First-principles data

Task: estimate the rev-vdW-DF2 result for I substituting for Te (5-fold site) in La4Te7 in Cmm2 (1 in 21) (remark: doubtful: it includes the strain energy of another functional's geometry).
Answer: ΔE_sub -0.19 eV

Q: What does DFT-PBEsol give for a nitrogen atom occupying an oxygen lattice site (N_{O}) in anti-CdI2-type dititanium oxide (substituted fraction x = 1/9)?
A: The ΔE_sub is 1.33 eV.

Q: What does DFT (LDA) give for a phosphorus atom occupying an arsenic lattice site (P_{As}) (next to 3 Al and 1 In) in In2Al2AsSb3 in Cm, monoclinic (substituted fraction x = 1/6) (remark: doubtful: it includes the strain energy of another functional's geometry)?
A: The ΔE_sub is 0.11 eV.

Task: estimate the MACE-MPA-0 (machine-learned potential) result for an antimony atom occupying a cobalt lattice site (Sb_{Co}) in Li2CoSnS4 in Pc, monoclinic (substituted fraction x = 1/4).
Answer: ΔE_sub 0.49 eV